formula, case, method, remark, ΔE_ads (negative means binding) [eV]
"butanal adsorbed on Si(100)-(2×1), with one Cl on each dimer atom", "coverage 0.85 per nm², intact", RPBE-D3//r2SCAN+rVV10, "not checked against measurements; at best metastable, as a reacted form is lower in r2SCAN+rVV10", -0.28
"SiH3(NEt2) adsorbed on Ru(0001), with a full layer of H in fcc hollows", "coverage 0.99 per nm², intact", vdW-DF2, not checked against measurements, 0.63